DFT results

crystal & space group & system & method & remark & result \\
\hline
RuSi & #221 & In$_{\mathrm{Si}}$, rich limits from the elemental reference phases or the onset of spontaneous vacancy formation, neglecting secondary compound phases & RPBE on r2SCAN geometries & not checked against measurements & In impurity formation energy in the Ru-rich limit, referenced to bulk In 1.68 eV; In impurity formation energy in the Si-rich limit, referenced to bulk In 2.15 eV \\
excess Ga atom in non-crystalline Ru$_{80}$P$_{20}$ & - & inserted into the largest voids, then relaxed, average over sites & RPBE on r2SCAN geometries & not checked against measurements; a learned potential made the glass & solution energy referenced to bulk Ga 0.14 eV; transition-state solution energy for the easiest hop, relative to bulk gallium 1.11 eV \\
ZrN & #225 & Be$_{\mathrm{i}}$ & PBEsol on r2SCAN geometries & not checked against measurements & solution energy of Be relative to bulk Be 4.44 eV \\
W$_2$N & #141 & Pd$_{\mathrm{N}}$ & r²SCAN & not checked against measurements; the host's order may not be its lowest; the ideal crystal is unstable in this method & heat of solution of palladium (references: bulk Pd, N$_2$) 6.52 eV \\
Ta4N3 & I4/mmm & K on Ta's site, vacancy-ordered rock-salt structure, the lowest of the inequivalent sites & RPBE on r2SCAN geometries & not checked against measurements & heat of solution of potassium (references: bulk K and bulk Ta) 3.71 eV \\
V$_2$N & #162 & Sn$_{\mathrm{N}}$, energetically preferred site among the inequivalent ones & optB86b-vdW on r2SCAN geometries & not checked against measurements & heat of solution of tin (references: bulk Sn, N$_2$) 9.12 eV \\
IrSi & #62 & Ge$_{\mathrm{Ir}}$, rich limits from the elemental reference phases or the onset of spontaneous vacancy formation, neglecting secondary compound phases & PBEsol on r2SCAN geometries & not checked against measurements & Ge impurity formation energy in the Ir-rich limit, referenced to bulk Ge 2.11 eV; Ge impurity formation energy in the Si-rich limit, referenced to bulk Ge 0.66 eV \\
TaN & #189 & Ni$_{\mathrm{i}}$ & RPBE on r2SCAN geometries & not checked against measurements; may not be converged with the cell's size & solution energy of Ni relative to bulk Ni 5.56 eV \\